Simulation summary

r2SCAN-L gives NbRhCu4 (F-43m) (remark: doubtful: the average over energy may be far from the value at the Fermi level itself, and can even change the other way) a density of electronic states g(E) within roughly 0.2 eV on either side of the Fermi level of 0.314 states/eV per atom.

AM05 gives BaSrZn2Ge2 (P-3m1) a density of electronic states g(E) within roughly 0.2 eV on either side of the Fermi level of 0.243 states/eV per atom.

hybrid DFT (HSE06) predicts that Sc3MgO (Pm-3m, cubic) (keeping the Sc3ZnO lattice) has a density of electronic states g(E) within roughly 0.2 eV on either side of the Fermi level of 0.380 states/eV per atom.

DFT (r2SCAN) gives Ta5Ru (C2/m, monoclinic) (under uniaxial strain of -1.5% in the [010] direction) a density of electronic states g(E) within roughly 0.2 eV on either side of the Fermi level of 0.684 states/eV per atom, an E_strain of 2.563 meV/atom and a uniaxial stress (+ tensile, − compressive) of -3.286 GPa.

N12-SX gives Cu2As (P4/nmm) a density of electronic states g(E) within roughly 0.2 eV on either side of the Fermi level of 0.261 states/eV per atom.

BEEF-vdW gives Au5Ag (Cmmm, orthorhombic) (under uniaxial strain of +0.5% in the [010] direction) a density of electronic states g(E) within roughly 0.2 eV on either side of the Fermi level of 0.291 states/eV per atom, an E_strain of 0.024 meV/atom and a uniaxial stress (+ tensile, − compressive) of 0.190 GPa.

DFT (PBEsol) predicts that PtNi2Ga (P4/mmm) has a density of electronic states g(E) within roughly 0.2 eV on either side of the Fermi level of 0.896 states/eV per atom, a mean Fermi speed of 2.562 10⁵ m/s, a spin polarization near the Fermi level of -27.32 % and a highest spin moment of any atom of 0.272 μB.

r2SCAN+rVV10 predicts that delafossite PdCoO2 (applied [11-20]–[1-100] shear of +2.4%) has a density of electronic states g(E) within roughly 0.2 eV on either side of the Fermi level of 0.123 states/eV per atom, an E_strain of 1.736 meV/atom and a shearing stress (τ) of 2.416 GPa.

hybrid DFT (HSE06) gives BaMg2Si2 (I4/mmm, tetragonal) a density of electronic states g(E) within roughly 0.2 eV on either side of the Fermi level of 0.126 states/eV per atom.

DFT (PBEsol) predicts that LaZrNi2Ge2 (P-3m1) has a density of electronic states g(E) within roughly 0.2 eV on either side of the Fermi level of 0.597 states/eV per atom.

TASK gives W2MnS4Se2 (P3m1, trigonal) (remark: not the ground state) a density of electronic states g(E) within roughly 0.2 eV on either side of the Fermi level of 0.122 states/eV per atom, a spin polarization near the Fermi level of 99.21 % and a highest spin moment of any atom of 3.629 μB.

DFT (LDA) predicts that LaPdMnGe2 (I-4m2, tetragonal) (pressurized to 20 GPa) has a density of electronic states g(E) within roughly 0.2 eV on either side of the Fermi level of 0.748 states/eV per atom and a highest spin moment of any atom of 0.001 μB.